Computed values

| Compound | Space group | Functional | Remark | ΔEf [eV per atom] | expt. |
|---|---|---|---|---|---|
| orthorhombic ordered AlP0.25As0.75 | Pmm2, orthorhombic | DFT-PBEsol | - | -0.46 | - |
| HfNbAsP | P63mc | DFT (r2SCAN) | - | -1.07 | - |
| rhombohedral Na2AgTlCl6 | R3, rhombohedral | DFT (LDA) | - | -1.25 | - |
| tetragonal Tl2GeS | I-42d, tetragonal | DFT (LDA) | doubtful: it includes the strain energy of another functional's geometry | 0.05 | - |
| tetragonal MoRu4Al3 | P4/mmm, tetragonal | DFT (LDA) | - | -0.54 | - |
| rhombohedral LuFeO3 | R-3c, rhombohedral | hybrid DFT (HSE06) | doubtful: it includes the strain energy of another functional's geometry | -2.59 | - |
| Ta3Sn2PbSe6 | P-62m | hybrid DFT (HSE06) | - | -0.71 | - |
| orthorhombic SrRh2B2 | Fddd, orthorhombic | DFT-PBEsol | - | -0.56 | - |
| BaPdSnSi2 | I4mm | DFT (r2SCAN) | - | -0.50 | - |
| orthorhombic Sc3CuGaAl2Ge2 | Amm2, orthorhombic | DFT-PBEsol | - | -0.67 | - |
| Ta3Nb5 | P4/mmm | r2SCAN+D3(BJ)+SOC | - | 0.00 | - |
| rhombohedral In5AlAs6 | R3, rhombohedral | MS-B86bl | doubtful: it includes the strain energy of another functional's geometry | -0.27 | - |
| tetragonal ordered Ir2Ge0.5Si0.5 | P4/mmm, tetragonal | DFT (LDA) | - | -0.14 | - |
| orthorhombic ordered HgTe0.5Se0.5 | Pmn21, orthorhombic | HSE06+D3(BJ) | - | -0.19 | - |
| orthorhombic BaCaBi2O4I2 | Amm2, orthorhombic | MACE-MPA-0 (machine-learned potential) | - | -1.98 | - |
| tetragonal CdAs2 | I4122, tetragonal | SCAN | - | -0.12 | formation enthalpy = -18 kJ/mol |